Simulation summary

Ag3Sb (space group Pm-3m)
functional: SevenNet-l3i5 (machine-learned potential)
Voigt–Reuss–Hill shear modulus: 12.74 GPa
E_VRH: 36.26 GPa
elastic stiffness c11: 97.49 GPa
elastic stiffness c12: 68.90 GPa
elastic stiffness c44: 11.80 GPa
Poisson's ratio (Voigt–Reuss–Hill average): 0.423

Zr2NTe (space group Pmm2)
functional: SevenNet-l3i5 (machine-learned potential)
volume per atom: 18.7 Å³ per atom

ordered GeS0.5Se0.5 (space group Pmn2_1)
functional: optB88-vdW
remark: without LO-TO splitting
highest Γ-point phonon frequency: 287 cm⁻¹

ordered Si2.5Ge0.5C2 (space group R3m)
functional: GFN1-xTB (tight binding)
near-Fermi-level density of states (DOS, window half-width ≈ 0.2 eV): 0.173 states/eV per atom
elastic stiffness c11: 236.9 GPa
elastic stiffness c12: 77.20 GPa
elastic stiffness c13: 28.51 GPa
elastic stiffness c33: 118.5 GPa
elastic stiffness c44: -30.63 GPa